Simulation summary

Task: estimate the PBEsol result for hexagonal PbAt2 [P63mc].
Answer: directionally averaged hole effective mass (harmonic mean) 0.529 m0

Task: estimate the HSE06 result for Cl substituting for O in Ba2LaRuO6 [R-3] (1 in 18) (remark: not the ground state; doubtful: it includes the strain energy of another functional's geometry).
Answer: substitution energy 1.40 eV

Q: What does r²SCAN+rVV10 give for a sheet of GeSeTe [P21/m] (1 layer)?
A: The energy of cleavage is 0.40 J/m².

Task: estimate the PBEsol result for cubic ordered SrSi0.5Ge0.5S3 [Fm-3m].
Answer: volume per atom 20.7 Å³ per atom

Task: estimate the PBEsol result for monoclinic Y2OsNiGe4 [Pm].
Answer: volume per atom 18.2 Å³ per atom

Q: What does r²SCAN give for hexagonal NbRu3 [P63/mmc]?
A: The a-axis length is 5.548 angstrom, the cell parameter along the c axis is 4.358 angstrom, the density is 11.32 g cm⁻³, the average nearest-neighbor distance ⟨d_NN⟩ is 2.702 angstrom and the minimum nearest-neighbour distance is 2.699 angstrom.

Q: What does LDA give for a neutral Hg vacancy (site 1 of 2) in MgHg2Zn5S8 [P3m1] (48-atom cell, from the pure elements) (remark: doubtful: it includes the strain energy of another functional's geometry)?
A: The formation enthalpy is 2.51 eV.

Q: What does HSE06 give for tetragonal Pu2BiSb [P4/mmm] (remark: doubtful: it includes the strain energy of another functional's geometry)?
A: The ΔH_mix relative to PuBi (Fm-3m) and PuSb (Fm-3m) is -124.7 meV atom⁻¹.

Q: What does SCAN give for a neutral Ge-on-Sn antisite (GeSn) in orthorhombic HfSn2GeO8 [Immm] (pure-element reservoirs, 24-atom supercell) (remark: doubtful: it includes the strain energy of another functional's geometry)?
A: The formation enthalpy is 0.59 eV.

Task: estimate the MACE-MPA-0 (machine-learned potential) result for substitutional Co on the Ni site (CoNi) (6-fold site) in monoclinic La3Ni7Cu2 [C2/m] (1 in every 21 substituted).
Answer: substitution energy 0.46 eV

Task: estimate the r²SCAN result for tetragonal Ta5WSn2 [P-4m2].
Answer: ΔH_f -0.04 eV/atom

Q: What does PBEsol give for monoclinic NdSc3O8 [Cm]?
A: The density is 4.966 g cm⁻³, the average nearest-neighbor distance ⟨d_NN⟩ is 1.899 angstrom, the a-axis length is 12.85 angstrom, the b lattice parameter is 3.535 angstrom, the cell parameter along the c axis is 6.544 angstrom and the lattice parameter β (conventional cell) is 113.7 degrees.

Task: estimate the rVV10 result for a neutral S vacancy (site 1 of 3) in NbW3S6Se2 [P-6m2] (36-atom cell).
Answer: electronic DOS in a window of about ±0.4 eV centered on the Fermi energy 0.270 states/eV per atom

Task: estimate the PBEsol result for substitutional Pb on the Sn site (PbSn) in tetragonal K2TiSnO6 [P4mm] (1 in every 4 substituted).
Answer: substitution energy 2.54 eV

Q: What does HSE06 give for a (110)-oriented cubic Rb2PtH6 surface [Fm-3m] (8.9 Å thick film)?
A: The theoretical minimum vertical band gap is 5.005 eV.

Q: What does M06-SX give for a neutral Pd vacancy (VPd) in cubic Pd2ZnIn [Fm-3m] (simulation box of 32 atoms)?
A: The electronic DOS in a window of about ±0.4 eV centered on the Fermi energy is 0.222 states/eV per atom.

Q: What does HSE06 give for the (001) surface of CaZnP [C2/m] (6.3 Å film)?
A: The theoretical minimum vertical band gap is 1.910 eV.

Task: estimate the WC result for cubic HoPdBi [F-43m] (remark: doubtful: the run may have ended in a false, metastable or unconverged electronic or spin state).
Answer: total magnetic moment per atom 1.33 μB per atom

Q: What does PBEsol give for a (110)-oriented tetragonal ordered MgSe0.5Te0.5 surface [P4/mmm] (14.3 Å thick film)?
A: The ionisation energy is 5.14 eV.

Q: What does PBEsol+DMFT give for monoclinic Cr2Co2C [C2/m]?
A: The theoretical electronic band gap is 0.00 eV.

Q: What does r²SCAN+D4 give for substitutional Ga on the Zn site (GaZn) (site 5 of 5) in trigonal ordered Mg0.375Zn0.625S0.625Te0.375 [P3m1] (1 in every 15 substituted) (remark: doubtful: the moment doesn't fit the electron count, so bands are partly filled on this k-mesh)?
A: The net μ_spin per cell is 0.875 Bohr magnetons and the largest atomic spin magnetic moment is 0.207 Bohr magnetons.

Task: estimate the HSE06 result for monoclinic MgNi5AsP [C2/c].
Answer: ΔH_f -0.39 eV/atom

Task: estimate the r²SCAN result for substitutional Sb on the As site (SbAs) in orthorhombic ScZr2As [Cmcm] (1 in every 6 substituted).
Answer: substitution energy 1.17 eV

Task: estimate the LDA result for the (11-20) surface of Ag3Cu [P-6m2] (7.0 Å film) (remark: doubtful: the cells may differ in a second way, such as a distortion that only some of them made, so their differences needn't come from the stated change).
Answer: workfunction 4.77 eV